Simulation summary

compound	symmetry	case	method	remark	result
AlInAsSb	Pmm2	-	HSE06+D3(BJ)	-	computed energy gap 0.66 eV
Zn2HgCdTe4	R3m	-	Stillinger-Weber (force field)	-	elastic modulus C44 15.21 GPa
CoPtF4	Cmmm	-	GGA-PBE	doubtful: the run may have ended in a false, metastable or unconverged electronic or spin state	highest spin magnetic moment among all atomic sites 2.499 μB
AlGaMgO4	Imma	+3% isotropic strain within the (001) plane	revPBE	-	computed energy gap 3.78 eV
Cu4Au3	Imm2	-1% isotropic strain within the (001) plane	PET-OMAD-S (machine-learned potential)	-	average volume per atom 13.8 Å^3/atom
NaK3Te2O8	P-3m1	-	r²SCAN	-	electron effective mass m* 0.57 m₀
ordered Hf0.75Ti0.25O2	Pm-3m	-	GGA-PBE	-	computed energy gap 1.61 eV
Al2TaNbO8	Cm	-4.5% uniaxial strain along [010]	GGA-PBEsol	-	strain-induced change in total energy 23.25 meV per atom; uniaxial normal stress (compression negative) -13.78 GPa
SnSi5C6	C2	P = 20 GPa	PET-OMat-S (machine-learned potential)	-	average volume per atom 10.4 Å^3/atom
ordered GaSe0.5S0.5	P3m1	P3m1 ordering, 0% unlike pairs	PBE0@PBE	-	computed energy gap 2.55 eV
CsTlCl3	Fm-3m	-	rSCAN	-	electron effective mass m* 0.31 m₀
Ti2CuAl	P4/mmm	-	LAK	-	density of states within about 0.2 eV of the Fermi energy 1.117 states/eV per atom; avg. Fermi velocity v_F 3.030 10⁵ m/s